Task: estimate the PBEsol on HSE06 geometries result for a pair made of a substitutional Li impurity at the Zn site and a substitutional N impurity at the O site in B4 OZn (charge -1, spin 1/2, about C3v symmetry, nucleus: Zn with 4 O at 1.97 to 2.00 Å, 2.99 Å from the atom with the most spin) (remark: the isotropic part lacks core polarization).
Answer: a_iso(⁶⁷Zn) -2.73 MHz and ⁶⁷Zn dipolar hyperfine coupling T (A∥ = a_iso + 2T) 0.25 MHz